DFT results

- In2PAs (Pm), neutral As vacancy (site 1 of 3), 24-atom cell, from the pure elements: PBEsol E_form 2.29 eV
- monoclinic CdI3 (C2), substitutional Br on the I site (BrI) (site 2 of 4), substitution level 1/36: MS-B86bl (remark: doubtful: it includes the strain energy of another functional's geometry) energy of substitution 0.12 eV